{"compound": "amorphous InGaZnO4 (cooled at 270 K/ps)", "system": "Ga atom (bonded to 4 O; 3.33 Å from the defect) at interstitial H (charge +1; as a hydroxyl; nearest metals Zn at 2.5 Å, In at 2.8 Å, In at 2.8 Å, Ga at 3.0 Å and In at 3.1 Å)", "method": "r2SCAN", "remark": "not checked against measurements; a learned potential made the glass; without the cell's charged background, about 0.2 eV higher per unit of positive charge; with the core hole its sign may differ", "Ga 1s binding energy shift in the initial-state approximation, relative to the Ga mean in the pristine film [eV]": 0.12, "initial-state ΔBE(Ga 1s) vs. the same atom without the defect [eV]": 0.13}
{"compound": "Al_5 on α-cristobalite SiO2(101) with 4.9 F/nm²", "system": "most stable three-dimensional or standing geometry", "method": "r2SCAN+rVV10", "min. d(Al–Al), intracluster [Å]": 2.46, "shortest bond length to surface F [Å]": 3.26, "Hirshfeld net spin population N↑ − N↓ of the cluster [Bohr magnetons]": 1.0, "cluster/support interaction energy with the isolated cluster kept at its adsorbed geometry (positive for attraction) [eV]": 0.40}